Task: estimate the DFT (LDA) result for the (100) surface of YScAs (No. 129) (film thickness 10.2 Å).
Answer: density of states within about 0.2 eV of the Fermi level 1.103 states/eV per atom

Task: estimate the hybrid DFT (HSE06) result for Ta4Nb2Si2C7P (No. 6) (dopants on nearby sites).
Answer: density of states within about 0.4 eV of the Fermi level 0.193 states/eV per atom

Q: What does hybrid DFT (HSE06) give for neutral antisite Cu on the Pd sublattice (Cu_Pd) (site 3 of 5) in TaPd14Cu (No. 123) (vs. pure elements, 32 atoms/cell) (remark: doubtful: it includes the strain energy of another functional's geometry)?
A: The formation energy is -0.14 eV.

Q: What does DFT (r2SCAN) give for Ga2Al10As3P5Sb4 (No. 8)?
A: The formation energy is -0.44 eV/atom.

Task: estimate the PET-OMat-S (machine-learned potential) result for Ta at the Zr position (Ta_Zr) (site 3 of 4) in HfZr4C2N3 (No. 107) (1/20 substitution).
Answer: substitution energy 0.55 eV

Q: What does hybrid DFT (HSE06) give for the (110) surface of AuGeP2 (No. 122) (film thickness 7.8 Å)?
A: The calculated smallest direct gap is 0.499 eV.

Task: estimate the DFT (LDA) result for the (010) surface of ordered Mg0.25Zn0.75O (No. 11) (film thickness 6.0 Å).
Answer: ionization energy 4.99 eV

Q: What does PET-OMat-S (machine-learned potential) give for InGa4P2N2Sb (No. 8)?
A: The bulk modulus is 80 GPa.

Task: estimate the DFT-PBEsol result for the (010) surface of Cs2Cd2SPo2 (C2/m) (11.8 Å film).
Answer: electron affinity 3.15 eV

Task: estimate the DFT (LDA) result for CaBSi (No. 187).
Answer: density of states within about 0.2 eV of the Fermi level 0.333 states/eV per atom and mean Fermi velocity 6.049 10⁵ m/s

Task: estimate the MACE-MPA-0 (machine-learned potential) result for SrNi2Si2 (No. 139).
Answer: shear modulus (Hill average) 46.58 GPa, Young's modulus (Hill average) 112.6 GPa, elastic constant C11 161.7 GPa, elastic constant C12 17.45 GPa, elastic constant C13 41.49 GPa and elastic constant C33 77.83 GPa

Q: What does PET-OMAD-S (machine-learned potential) give for MgIn8 (No. 139) (remark: doubtful: it relaxed to a cell whose proportions differ from the given one's by over 8%)?
A: The volume is 24.9 Å³/atom.